{"compound": "In2Ga2SeTe3", "space_group": "No. 25", "system": "at a pressure of 4.5 GPa", "method": "r²SCAN", "V/N [A^3/atom]": 24.8}
{"compound": "Ca2TiSnO6", "space_group": "No. 25", "system": "at a pressure of 16 GPa", "method": "PBEsol", "V/N [A^3/atom]": 11.4}